DFT results

formula  case  method  remark  isotropic ⁶⁷Zn hyperfine coupling constant [MHz]  principal value of A(⁶⁷Zn) with the smallest magnitude [MHz]  principal ⁶⁷Zn hyperfine coupling constant of intermediate magnitude [MHz]  ⁶⁷Zn hyperfine principal value (largest in magnitude) [MHz]
amorphous InGaZnO4 (cooled at 3 K/ps)  Zn atom (neighbours O at 1.95, 2.01, 2.06, 2.09 and 2.13 Å; nearest metal Ga at 2.97 Å; 4.4 Å from the defect) at interstitial H (charge 0; as H on metal; nearest metals Zn at 1.7 Å, Ga at 2.1 Å, Zn at 2.8 Å, Ga at 3.2 Å and In at 3.4 Å)  LAK on r2SCAN geometries  a learned potential made the glass; the isotropic part lacks core polarization; this form is never the stable one in HSE06  -0.9  1.3  -1.8  -2.2